| compound | space group | case | theory | remark | result |
|---|---|---|---|---|---|
| O vacancy near the interface of an amorphous HfO₂ layer on a WS₂ monolayer | - | 3.2 Å into the amorphous HfO2 from interface 1, total charge 0, reaction: among the atoms of the O vacancy + H2, a step that breaks Hf-H and forms Hf-H | HSE06+D3(BJ) | one path at one site in one model; the start was held apart, and is no minimum; not checked against measurements | reaction energy (final less initial state) -1.39 eV |
| a-Ga-Zn-O (cation ratio Ga:Zn = 1:5) | - | Zn atom (bonded to 4 O; 3.49 Å from the defect) at interstitial H (charge -1; as H on metal; nearest metals Zn at 1.7 Å, Zn at 1.7 Å, Zn at 2.2 Å, Zn at 2.8 Å and Zn at 3.4 Å) | r²SCAN | such values missed their lab check; a learned potential made the glass; usually not the lowest form at this charge; the sign means little, as η is near 1 | quadrupole coupling C_Q of ⁶⁷Zn 19.4 MHz; field-gradient asymmetry η 0.96 |
| 3C-SiC | F4̄3m | Li atom occupying a Si lattice site, charge state -1, 2 unpaired electrons, free-carrier scattering neglected, defect concentration 1 × 10²⁰ cm⁻³ | r²SCAN + T-matrix and Boltzmann transport | this method missed its lab check on dopants that give free carriers; leaves out scattering by the defect's spin or reorientation; may not be converged in the phonon mesh; rough, as its electronic state depends on the k-points | lattice thermal conductivity at 300 K (with only the defect's mass change) 412 W/(m K) |
| Nb1 Si2 | P6₂22 | Al atom occupying a Nb lattice site, chemical-potential range limited by precipitation of the pure elements or by vacancies forming spontaneously, without other compounds as competing phases | optB86b-vdW on r²SCAN geometries | not checked against measurements | solution energy (Nb-rich, Al from bulk Al) 3.07 eV; solution energy (Si-rich, Al from bulk Al) 1.47 eV |